[r2SCAN+rVV10] silicon ditelluride in Ibam, No. 72: ⟨q_Bader⟩(Si) = 0.90 e, ⟨q_Bader⟩(Te) = -0.45 e
[DFT (r2SCAN)] Sc5TiP6 in C2/m: ⟨q_Bader⟩(Sc) = 1.69 e, ⟨q_Bader⟩(Ti) = 1.64 e, ⟨q_Bader⟩(P) = -1.68 e
[DFT (r2SCAN)] Ag3Zn2 in C2/m: ⟨q_Bader⟩(Ag) = -0.19 e, ⟨q_Bader⟩(Zn) = 0.28 e
[DFT (r2SCAN)] barium zinc germanide Ba3ZnGe3 in C2/m, No. 12: ⟨q_Bader⟩(Ba) = 1.16 e, ⟨q_Bader⟩(Zn) = -0.11 e, ⟨q_Bader⟩(Ge) = -1.12 e
[DFT (r2SCAN)] CrNi2Ir intermetallic in P4/mmm, No. 123: ⟨q_Bader⟩(Cr) = 0.97 e, ⟨q_Bader⟩(Ni) = -0.05 e, ⟨q_Bader⟩(Ir) = -0.87 e
[r2SCAN+rVV10] Ag4 Sb1 Te4 in C2/m, No. 12: ⟨q_Bader⟩(Ag) = 0.17 e, ⟨q_Bader⟩(Sb) = 0.61 e, ⟨q_Bader⟩(Te) = -0.33 e
[DFT (r2SCAN)] cesium rubidium palladium fluoride CsRb2PdF6 in P21/c, No. 14: ⟨q_Bader⟩(Cs) = 0.93 e, ⟨q_Bader⟩(Rb) = 0.91 e, ⟨q_Bader⟩(Pd) = 1.59 e, ⟨q_Bader⟩(F) = -0.72 e
[DFT (r2SCAN)] lanthanum cobalt germanide La3Co2Ge4 in C2/m, No. 12: ⟨q_Bader⟩(La) = 1.40 e, ⟨q_Bader⟩(Co) = -0.28 e, ⟨q_Bader⟩(Ge) = -0.91 e